{"formula": "ordered Na2CuP0.5Sb0.5", "sg": "No. 38", "xc": "DFT (PBEsol)", "remark": "without LO-TO splitting", "maximum zone-center phonon frequency (no LO-TO splitting) [1/cm]": 359}
{"formula": "Pb3Rb2Te5", "sg": "No. 12", "xc": "DFT (PBEsol)", "remark": "without LO-TO splitting", "maximum zone-center phonon frequency (no LO-TO splitting) [1/cm]": 134}
{"formula": "MoTaSi2C4", "sg": "No. 156", "xc": "MACE-MPA-0 (machine-learned potential)", "remark": "without LO-TO splitting", "maximum zone-center phonon frequency (no LO-TO splitting) [1/cm]": 640}
{"formula": "ScCuOS", "sg": "R-3m", "xc": "DFT (PBEsol)", "remark": "without LO-TO splitting", "maximum zone-center phonon frequency (no LO-TO splitting) [1/cm]": 501}
{"formula": "Sn2PbCaO6", "sg": "No. 225", "xc": "SevenNet-l3i5 (machine-learned potential)", "remark": "without LO-TO splitting", "maximum zone-center phonon frequency (no LO-TO splitting) [1/cm]": 775}
{"formula": "ordered Mg0.5Cd0.5S0.75Se0.25", "sg": "No. 160", "xc": "PET-OMAD-S (machine-learned potential)", "remark": "without LO-TO splitting", "maximum zone-center phonon frequency (no LO-TO splitting) [1/cm]": 359}
{"formula": "Al2InZnMg", "sg": "No. 107", "xc": "DFT (PBEsol)", "remark": "without LO-TO splitting", "maximum zone-center phonon frequency (no LO-TO splitting) [1/cm]": 290}
{"formula": "Sr2N", "sg": "No. 166", "case": "in the Ca2N lattice", "xc": "rev-vdW-DF2", "remark": "without LO-TO splitting", "maximum zone-center phonon frequency (no LO-TO splitting) [1/cm]": 435}
{"formula": "ordered Hf0.5Zr0.5Si", "sg": "No. 123", "case": "+2% [100] uniaxial strain", "xc": "DFT (PBEsol)", "remark": "without LO-TO splitting", "maximum zone-center phonon frequency (no LO-TO splitting) [1/cm]": 369}
{"formula": "Mn2SrF6", "sg": "No. 162", "xc": "PET-OMat-S (machine-learned potential)", "remark": "without LO-TO splitting", "maximum zone-center phonon frequency (no LO-TO splitting) [1/cm]": 401}
{"formula": "rock-salt NpS", "xc": "r2SCAN meta-GGA", "remark": "doubtful; without LO-TO splitting", "maximum zone-center phonon frequency (no LO-TO splitting) [1/cm]": 267}
{"formula": "Ni2TaAl", "sg": "No. 123", "xc": "HSEsol", "remark": "without LO-TO splitting", "maximum zone-center phonon frequency (no LO-TO splitting) [1/cm]": 324}
{"formula": "Cu2AgPTe4", "sg": "No. 121", "xc": "WC", "remark": "without LO-TO splitting", "maximum zone-center phonon frequency (no LO-TO splitting) [1/cm]": 295}
{"formula": "Ti5Ir4Al", "sg": "P4/mmm", "xc": "DFT (PBEsol)", "remark": "without LO-TO splitting", "maximum zone-center phonon frequency (no LO-TO splitting) [1/cm]": 334}
{"formula": "AlCr2MoC2", "sg": "No. 194", "xc": "PET-OMat-S (machine-learned potential)", "remark": "without LO-TO splitting", "maximum zone-center phonon frequency (no LO-TO splitting) [1/cm]": 633}
{"formula": "VNi2Al", "sg": "P4/mmm", "case": "+2% biaxial strain in the (001) plane", "xc": "vdW-DF-cx", "remark": "without LO-TO splitting", "maximum zone-center phonon frequency (no LO-TO splitting) [1/cm]": 326}
{"formula": "PbSbSe2I", "sg": "C2/m", "xc": "SevenNet-0 (machine-learned potential)", "remark": "without LO-TO splitting", "maximum zone-center phonon frequency (no LO-TO splitting) [1/cm]": 189}
{"formula": "RhIrFe4Si2", "sg": "No. 115", "xc": "PET-OMat-S (machine-learned potential)", "remark": "without LO-TO splitting", "maximum zone-center phonon frequency (no LO-TO splitting) [1/cm]": 332}
{"formula": "AlW6Ti", "sg": "No. 123", "xc": "MACE-MPA-0 (machine-learned potential)", "remark": "without LO-TO splitting", "maximum zone-center phonon frequency (no LO-TO splitting) [1/cm]": 307}
{"formula": "Au3Sr4Sb", "sg": "No. 139", "xc": "r2SCAN meta-GGA", "remark": "without LO-TO splitting", "maximum zone-center phonon frequency (no LO-TO splitting) [1/cm]": 149}
{"formula": "ordered Si0.5Sn0.5", "sg": "No. 164", "xc": "AM05", "remark": "without LO-TO splitting", "maximum zone-center phonon frequency (no LO-TO splitting) [1/cm]": 456}
{"formula": "Pd2Ni3Co3", "sg": "No. 47", "xc": "PET-OMat-S (machine-learned potential)", "remark": "without LO-TO splitting", "maximum zone-center phonon frequency (no LO-TO splitting) [1/cm]": 249}
{"formula": "Mn3Si", "sg": "No. 223", "xc": "HSE06 hybrid DFT", "remark": "doubtful; without LO-TO splitting", "maximum zone-center phonon frequency (no LO-TO splitting) [1/cm]": 377}
{"formula": "ordered PtIn0.75Ga0.25", "sg": "No. 139", "xc": "r2SCAN meta-GGA", "remark": "without LO-TO splitting", "maximum zone-center phonon frequency (no LO-TO splitting) [1/cm]": 183}
{"formula": "ZrPt2TeSe5", "sg": "No. 8", "xc": "MACE-MPA-0 (machine-learned potential)", "remark": "without LO-TO splitting", "maximum zone-center phonon frequency (no LO-TO splitting) [1/cm]": 227}
{"formula": "BaB2O4", "sg": "No. 161", "case": "+2% [0001] uniaxial strain", "xc": "r2SCAN meta-GGA", "remark": "without LO-TO splitting", "maximum zone-center phonon frequency (no LO-TO splitting) [1/cm]": 1547}
{"formula": "Al2TeSe", "sg": "P63mc", "xc": "rev-vdW-DF2", "remark": "without LO-TO splitting", "maximum zone-center phonon frequency (no LO-TO splitting) [1/cm]": 436}
{"formula": "tetragonal CHN", "sg": "No. 107", "xc": "PET-OMat-S+D3(BJ) (machine-learned potential)", "remark": "without LO-TO splitting", "maximum zone-center phonon frequency (no LO-TO splitting) [1/cm]": 3126}
{"formula": "MgAg7", "sg": "No. 69", "xc": "HSE06 hybrid DFT", "remark": "without LO-TO splitting", "maximum zone-center phonon frequency (no LO-TO splitting) [1/cm]": 208}
{"formula": "IrCrHf2", "sg": "No. 123", "xc": "SevenNet-0 (machine-learned potential)", "remark": "without LO-TO splitting", "maximum zone-center phonon frequency (no LO-TO splitting) [1/cm]": 208}
{"formula": "PdO2F", "sg": "No. 20", "xc": "DFT (PBEsol)", "remark": "without LO-TO splitting", "maximum zone-center phonon frequency (no LO-TO splitting) [1/cm]": 1061}
{"formula": "Ag8Ge", "sg": "No. 139", "xc": "DFT (PBEsol)", "remark": "without LO-TO splitting", "maximum zone-center phonon frequency (no LO-TO splitting) [1/cm]": 152}